Simulation summary

formula & symmetry & method & HSE06 electron DOS mass [m_e] \\
\hline
InGePS & P6$_{3}$mc & HSE06 with spin-orbit coupling where it matters, at 300 K & 2.25 \\